| compound | space group | system | functional | remark | result |
|---|---|---|---|---|---|
| tetragonal Pd₅ZnP | P4/mmm | r2SCAN structure | PBEsol + Boltzmann transport with a constant mean free path | the same calculation in r2SCAN missed its lab check | ordinary Hall effect (OHE) coefficient in a weak a-axis magnetic field at 295 K (negative for electrons) 3.65 ×10⁻¹⁰ m³/C; low-field ordinary R_H (295 K, H ∥ c) 1.94 ×10⁻¹⁰ m³/C; orientationally averaged weak-field ordinary Hall coefficient at 295 K 3.08 ×10⁻¹⁰ m³/C |
| orthorhombic LuCoGe₂ | Cmcm | r2SCAN structure, axes a < c < b | PBEsol + Boltzmann transport with a constant mean free path | the same calculation in r2SCAN missed its lab check; so anisotropic that a polycrystal's value can lie far from the mean | ordinary Hall effect (OHE) coefficient in a weak a-axis magnetic field at 295 K (negative for electrons) 2.48 ×10⁻¹⁰ m³/C; weak-field ordinary Hall coefficient at 295 K with the magnetic field along the b axis -0.145 ×10⁻¹⁰ m³/C; low-field ordinary R_H (295 K, H ∥ c) 2.59 ×10⁻¹⁰ m³/C; orientationally averaged weak-field ordinary Hall coefficient at 295 K 1.64 ×10⁻¹⁰ m³/C |
| D03 LaMg₃ | - | r2SCAN structure | PBEsol + Boltzmann transport with a constant relaxation time | the same calculation in r2SCAN missed its lab check on Hall coefficients for a constant mean free path | ordinary Hall coefficient for ω_cτ ≪ 1 at 295 K (R_H < 0 for electrons) -3.08 ×10⁻¹⁰ m³/C |
| tetragonal RuSn₂ | I4/mcm | r2SCAN structure | r2SCAN + Boltzmann transport with a constant relaxation time | this method missed its lab check on Hall coefficients for a constant mean free path; a component's sign depends on the scattering that is assumed | ordinary Hall effect (OHE) coefficient in a weak a-axis magnetic field at 295 K (negative for electrons) 2.08 ×10⁻¹⁰ m³/C; low-field ordinary R_H (295 K, H ∥ c) 0.791 ×10⁻¹⁰ m³/C; orientationally averaged weak-field ordinary Hall coefficient at 295 K 1.65 ×10⁻¹⁰ m³/C |
| B2 ScZn | Pm3̄m | r2SCAN structure | r2SCAN + Boltzmann transport with a constant mean free path | this method missed its lab check; the mean Hall coefficient's sign depends on the scattering that is assumed | ordinary Hall coefficient for ω_cτ ≪ 1 at 295 K (R_H < 0 for electrons) 1.23 ×10⁻¹⁰ m³/C |
| orthorhombic K₃Au₅Tl | Imma | r2SCAN structure, axes a < c < b | r2SCAN + Boltzmann transport with a constant relaxation time | this method missed its lab check on Hall coefficients for a constant mean free path | ordinary Hall effect (OHE) coefficient in a weak a-axis magnetic field at 295 K (negative for electrons) -15.3 ×10⁻¹⁰ m³/C; weak-field ordinary Hall coefficient at 295 K with the magnetic field along the b axis -11.4 ×10⁻¹⁰ m³/C; low-field ordinary R_H (295 K, H ∥ c) -1.43 ×10⁻¹⁰ m³/C; orientationally averaged weak-field ordinary Hall coefficient at 295 K -9.38 ×10⁻¹⁰ m³/C |
| orthorhombic Lu₂Ni₃Si₅ | Ibam | r2SCAN structure, axes c < a < b | r2SCAN + spin-orbit coupling + Boltzmann transport with a constant relaxation time | the same calculation in r2SCAN missed its lab check on Hall coefficients for a constant mean free path | ordinary Hall effect (OHE) coefficient in a weak a-axis magnetic field at 295 K (negative for electrons) 10.2 ×10⁻¹⁰ m³/C; weak-field ordinary Hall coefficient at 295 K with the magnetic field along the b axis 9.35 ×10⁻¹⁰ m³/C; low-field ordinary R_H (295 K, H ∥ c) 13.4 ×10⁻¹⁰ m³/C; orientationally averaged weak-field ordinary Hall coefficient at 295 K 11.0 ×10⁻¹⁰ m³/C |
| orthorhombic CaPtIn₂ | Cmcm | r2SCAN structure, axes a < c < b | HSE06 + Boltzmann transport with a constant mean free path | the same calculation in r2SCAN missed its lab check | ordinary Hall effect (OHE) coefficient in a weak a-axis magnetic field at 295 K (negative for electrons) 0.221 ×10⁻¹⁰ m³/C; weak-field ordinary Hall coefficient at 295 K with the magnetic field along the b axis 2.71 ×10⁻¹⁰ m³/C; low-field ordinary R_H (295 K, H ∥ c) -1.81 ×10⁻¹⁰ m³/C; orientationally averaged weak-field ordinary Hall coefficient at 295 K 0.373 ×10⁻¹⁰ m³/C |
| rhombohedral Ni₃C | R3̄c | r2SCAN structure | HSE06 + Boltzmann transport with a constant relaxation time | the same calculation in r2SCAN missed its lab check on Hall coefficients for a constant mean free path | ordinary Hall effect (OHE) coefficient in a weak a-axis magnetic field at 295 K (negative for electrons) 0.724 ×10⁻¹⁰ m³/C; low-field ordinary R_H (295 K, H ∥ c) 1.84 ×10⁻¹⁰ m³/C; orientationally averaged weak-field ordinary Hall coefficient at 295 K 1.09 ×10⁻¹⁰ m³/C |
| heazlewoodite-type Ni₃Se₂ | - | r2SCAN structure | r2SCAN + Boltzmann transport with a constant relaxation time | this method missed its lab check on Hall coefficients for a constant mean free path | ordinary Hall effect (OHE) coefficient in a weak a-axis magnetic field at 295 K (negative for electrons) -1.80 ×10⁻¹⁰ m³/C; low-field ordinary R_H (295 K, H ∥ c) -1.23 ×10⁻¹⁰ m³/C; orientationally averaged weak-field ordinary Hall coefficient at 295 K -1.61 ×10⁻¹⁰ m³/C |
| tetragonal PdCu₄ | P4₂/m | r2SCAN structure | HSE06 + Boltzmann transport with a constant mean free path | the same calculation in r2SCAN missed its lab check | ordinary Hall effect (OHE) coefficient in a weak a-axis magnetic field at 295 K (negative for electrons) -1.38 ×10⁻¹⁰ m³/C; low-field ordinary R_H (295 K, H ∥ c) 1.31 ×10⁻¹⁰ m³/C; orientationally averaged weak-field ordinary Hall coefficient at 295 K -0.486 ×10⁻¹⁰ m³/C |
| orthorhombic Ni₅Ga₃Sn₂ | Cmcm | r2SCAN structure, axes a < c < b | PBEsol + Boltzmann transport with a constant mean free path | the same calculation in r2SCAN missed its lab check; so anisotropic that a polycrystal's value can lie far from the mean | ordinary Hall effect (OHE) coefficient in a weak a-axis magnetic field at 295 K (negative for electrons) 2.87 ×10⁻¹⁰ m³/C; weak-field ordinary Hall coefficient at 295 K with the magnetic field along the b axis 0.141 ×10⁻¹⁰ m³/C; low-field ordinary R_H (295 K, H ∥ c) 0.332 ×10⁻¹⁰ m³/C; orientationally averaged weak-field ordinary Hall coefficient at 295 K 1.12 ×10⁻¹⁰ m³/C |
| La2Au | Pnma | r2SCAN structure, axes b < a < c | r2SCAN + spin-orbit coupling + Boltzmann transport with a constant mean free path | the same calculation in r2SCAN missed its lab check; a component's sign depends on the scattering that is assumed; so anisotropic that a polycrystal's value can lie far from the mean | ordinary Hall effect (OHE) coefficient in a weak a-axis magnetic field at 295 K (negative for electrons) 3.90 ×10⁻¹⁰ m³/C; weak-field ordinary Hall coefficient at 295 K with the magnetic field along the b axis 7.04 ×10⁻¹⁰ m³/C; low-field ordinary R_H (295 K, H ∥ c) -0.643 ×10⁻¹⁰ m³/C; orientationally averaged weak-field ordinary Hall coefficient at 295 K 3.43 ×10⁻¹⁰ m³/C |
| monoclinic Rh₂Al₉ | P2₁/c | r2SCAN structure, axes a < b < c | PBEsol + Boltzmann transport with a constant mean free path | the same calculation in r2SCAN missed its lab check | orientationally averaged weak-field ordinary Hall coefficient at 295 K 4.79 ×10⁻¹⁰ m³/C |
| cubic Cu₂ZrIn | Fm3̄m | r2SCAN structure | LAK + Boltzmann transport with a constant relaxation time | the same calculation in r2SCAN missed its lab check on Hall coefficients for a constant mean free path | ordinary Hall coefficient for ω_cτ ≪ 1 at 295 K (R_H < 0 for electrons) -2.34 ×10⁻¹⁰ m³/C |
| orthorhombic Ba₃Hg₁₀In | Immm | r2SCAN structure, axes a < b < c | LAK + Boltzmann transport with a constant mean free path | the same calculation in r2SCAN missed its lab check; a component's sign depends on the scattering that is assumed | ordinary Hall effect (OHE) coefficient in a weak a-axis magnetic field at 295 K (negative for electrons) -0.067 ×10⁻¹⁰ m³/C; weak-field ordinary Hall coefficient at 295 K with the magnetic field along the b axis -0.631 ×10⁻¹⁰ m³/C; low-field ordinary R_H (295 K, H ∥ c) -5.87 ×10⁻¹⁰ m³/C; orientationally averaged weak-field ordinary Hall coefficient at 295 K -2.19 ×10⁻¹⁰ m³/C |
| hexagonal BaTiSe₃ | P6₃/mmc | r2SCAN structure | r2SCAN + spin-orbit coupling + Boltzmann transport with a constant mean free path | the same calculation in r2SCAN missed its lab check; without dispersion, so weakly bound layers or chains may lie too far apart; so anisotropic that a polycrystal's value can lie far from the mean | ordinary Hall effect (OHE) coefficient in a weak a-axis magnetic field at 295 K (negative for electrons) -62.9 ×10⁻¹⁰ m³/C; low-field ordinary R_H (295 K, H ∥ c) 201 ×10⁻¹⁰ m³/C; orientationally averaged weak-field ordinary Hall coefficient at 295 K 24.9 ×10⁻¹⁰ m³/C |
| NbZn₂ Laves phase | - | r2SCAN structure | LAK + Boltzmann transport with a constant relaxation time | the same calculation in r2SCAN missed its lab check on Hall coefficients for a constant mean free path; the mean Hall coefficient's sign depends on the scattering that is assumed | ordinary Hall effect (OHE) coefficient in a weak a-axis magnetic field at 295 K (negative for electrons) 0.241 ×10⁻¹⁰ m³/C; low-field ordinary R_H (295 K, H ∥ c) -8.89 ×10⁻¹⁰ m³/C; orientationally averaged weak-field ordinary Hall coefficient at 295 K -2.81 ×10⁻¹⁰ m³/C |
| orthorhombic MoPt₂ | Immm | r2SCAN structure, axes a < b < c | HSE06 + Boltzmann transport with a constant mean free path | the same calculation in r2SCAN missed its lab check; the lattice has imaginary phonons at 295 K in one or more functionals; so anisotropic that a polycrystal's value can lie far from the mean | ordinary Hall effect (OHE) coefficient in a weak a-axis magnetic field at 295 K (negative for electrons) 1.45 ×10⁻¹⁰ m³/C; weak-field ordinary Hall coefficient at 295 K with the magnetic field along the b axis 0.067 ×10⁻¹⁰ m³/C; low-field ordinary R_H (295 K, H ∥ c) 1.30 ×10⁻¹⁰ m³/C; orientationally averaged weak-field ordinary Hall coefficient at 295 K 0.938 ×10⁻¹⁰ m³/C |
| CaZnGe | P63/mmc | r2SCAN structure | PBEsol + Boltzmann transport with a constant mean free path | the same calculation in r2SCAN missed its lab check; the mean Hall coefficient's sign depends on the scattering that is assumed | ordinary Hall effect (OHE) coefficient in a weak a-axis magnetic field at 295 K (negative for electrons) -56.0 ×10⁻¹⁰ m³/C; low-field ordinary R_H (295 K, H ∥ c) 12.9 ×10⁻¹⁰ m³/C; orientationally averaged weak-field ordinary Hall coefficient at 295 K -33.0 ×10⁻¹⁰ m³/C |
| Na2In | C2221 | r2SCAN structure, axes a < c < b | r2SCAN + spin-orbit coupling + Boltzmann transport with a constant mean free path | the same calculation in r2SCAN missed its lab check; its Fermi surface is small, so slight doping could change this greatly | ordinary Hall effect (OHE) coefficient in a weak a-axis magnetic field at 295 K (negative for electrons) -77.2 ×10⁻¹⁰ m³/C; weak-field ordinary Hall coefficient at 295 K with the magnetic field along the b axis -212 ×10⁻¹⁰ m³/C; low-field ordinary R_H (295 K, H ∥ c) -344 ×10⁻¹⁰ m³/C; orientationally averaged weak-field ordinary Hall coefficient at 295 K -211 ×10⁻¹⁰ m³/C |
| orthorhombic LaMg₂Pd | Cmcm | r2SCAN structure, axes a < c < b | PBEsol + Boltzmann transport with a constant mean free path | the same calculation in r2SCAN missed its lab check; the mean Hall coefficient's sign depends on the scattering that is assumed; so anisotropic that a polycrystal's value can lie far from the mean | ordinary Hall effect (OHE) coefficient in a weak a-axis magnetic field at 295 K (negative for electrons) 9.68 ×10⁻¹⁰ m³/C; weak-field ordinary Hall coefficient at 295 K with the magnetic field along the b axis -1.90 ×10⁻¹⁰ m³/C; low-field ordinary R_H (295 K, H ∥ c) -4.92 ×10⁻¹⁰ m³/C; orientationally averaged weak-field ordinary Hall coefficient at 295 K 0.954 ×10⁻¹⁰ m³/C |
| Ba7Al4Ge9 | Fmm2 | r2SCAN structure, axes c < a < b | HSE06 + Boltzmann transport with a constant mean free path | the same calculation in r2SCAN missed its lab check; so anisotropic that a polycrystal's value can lie far from the mean | ordinary Hall effect (OHE) coefficient in a weak a-axis magnetic field at 295 K (negative for electrons) 10.8 ×10⁻¹⁰ m³/C; weak-field ordinary Hall coefficient at 295 K with the magnetic field along the b axis 2.84 ×10⁻¹⁰ m³/C; low-field ordinary R_H (295 K, H ∥ c) -35.0 ×10⁻¹⁰ m³/C; orientationally averaged weak-field ordinary Hall coefficient at 295 K -7.11 ×10⁻¹⁰ m³/C |
| hexagonal Ti₂InC | P6₃/mmc | r2SCAN structure | r2SCAN + Boltzmann transport with a constant relaxation time | this method missed its lab check on Hall coefficients for a constant mean free path; the mean Hall coefficient's sign depends on the scattering that is assumed; so anisotropic that a polycrystal's value can lie far from the mean | ordinary Hall effect (OHE) coefficient in a weak a-axis magnetic field at 295 K (negative for electrons) -7.67 ×10⁻¹⁰ m³/C; low-field ordinary R_H (295 K, H ∥ c) 1.19 ×10⁻¹⁰ m³/C; orientationally averaged weak-field ordinary Hall coefficient at 295 K -4.71 ×10⁻¹⁰ m³/C |